DFT results

With WC, we obtain for ordered Hf₀.₅Zr₀.₅N in Cm, #8 (remark: doubtful: it includes the strain energy of another functional's geometry) an energy relative to the C2/m order with 50% unlike pairs of -0.152 meV/atom.